Computed values

Compound; Symmetry; Case; Functional; Remark; Result
AlZn3Pt4; I4/mmm, tetragonal; -; HSE06; -; lowest zone-center optical phonon frequency (negative if imaginary) 70.55 cm-1
C10H2Cl2O2S2; C2/c, monoclinic; -; r²SCAN+D3(BJ); -; "ρ_calc 1.917 g/cm³; average distance from each atom to its closest neighbor 1.351 angstrom; unit cell dimension a 21.30 angstrom; lattice parameter b 5.569 angstrom; unit-cell edge length c 17.47 angstrom; conventional unit cell angle β 104.8 degrees"
NiFe2TiO6; R3; -; PBEsol; -; "shear sound speed (polycrystalline) 3.712 km/s; Debye temperature from elastic constants 587.7 K"
GeS2; I-42d; +2% biaxial strain in the (100) plane; GLLB-SC; -; calculated Eg (direct) 4.423 eV
C10H10F6IN2P; C2/m, monoclinic; -; r²SCAN+rVV10+SOC; -; E_form -0.73 eV atom⁻¹
AgCu3O4; P2, monoclinic; -; PBEsol; -; volume per atom 11.5 Å³/atom
disodium chromate; R-3, rhombohedral; +1% biaxial strain in the (0001) plane, other dimensions held; HSE06; -; calculated Eg (direct) 4.419 eV
In5AlP5Bi; P3m1, trigonal; -; TM; doubtful: it includes the strain energy of another functional's geometry; E_form -0.10 eV atom⁻¹
C2H7N3O2; P-1; +1.2% biaxial strain in the (010) plane; r2SCAN; -; average electron effective mass 3.40 m_e
CoWAs2; P63/mmc; -; r2SCAN; -; "ρ_calc 10.99 g/cm³; average distance from each atom to its closest neighbor 2.409 angstrom; unit cell dimension a 3.438 angstrom; unit-cell edge length c 11.59 angstrom; As-site bond length averaged over the 6 nearest neighbours 2.462 angstrom"
SnPd5Te2; I4/mmm, tetragonal; +2% biaxial strain in the (001) plane; OFR2; -; N(E) within ~0.2 eV of EF 0.470 states/eV per atom
SnGe5Pb2; Pmm2; -; vdW-DF3-opt2; doubtful: it includes the strain energy of another functional's geometry; E_form 0.18 eV atom⁻¹